alpha-Al2O3, In atom occupying an Al lattice site (InAl), most favourable atomic arrangement for each defect charge | DD-r2SCAN (remark: not checked against measurements) | relaxation volume ΔV_rel of the +1 charge state, Fermi energy at the valence band edge 11.3 Å^3 | relaxation volume of the defect with charge +1, electron chemical potential at the CBM 19.3 Å^3
m-ZrO2 (001) slab in vacuum (P21/c, 6 cation layers), 2x1 cell, bare film, Ge-doped at 1 Zr sites, cell area 54 Å², dopants in the central layers | one-shot HSE06 on r2SCAN+rVV10 orbitals and geometries (remark: not checked against measurements; the doped film is only metastable; the k-mesh can miss a band edge) | surface ionization potential on the side where the vacuum level lies higher 8.94 eV | surface ionization potential on the side where the vacuum level lies lower 8.78 eV | E_vac − E_CBM at the surface with the higher vacuum level 3.52 eV | electron affinity (EA) on the lower-vacuum-level side 3.36 eV | computed E_gap (counting any surface states) 5.42 eV
single-layer InSe stacked on polar single-layer Ga2Te3 with the α-In2Se3 structure, 1×1/1×1 stacking, polar layer strained to match, polarization pointing toward InSe on its tetrahedral side | rev-vdW-DF2 (remark: not checked against measurements; rough, as the gap is nearly or fully closed; sensitive to the choice of valence shells) | layer-layer binding energy 16.79 meV/Å² | interlayer distance between facing atomic planes 3.170 Å
amorphous In-Ga-Zn oxide (In:Ga:Zn = 1:3:6), Zn atom (bonded to 4 O; to 5 O without the defect; 3.22 Å from the defect) at interstitial H (charge -1; as a hydroxyl; nearest metals Zn at 2.6 Å, Zn at 2.6 Å, Zn at 2.6 Å, Ga at 2.7 Å and Zn at 2.7 Å) | LAK on r2SCAN geometries (remark: such values missed their lab check; a learned potential made the glass; metals trap two of the electrons, and in HSE06 such forms are almost never as stable as charge +1; includes a lasting rearrangement of the glass) | QCC C_Q for Zn-67 22.3 MHz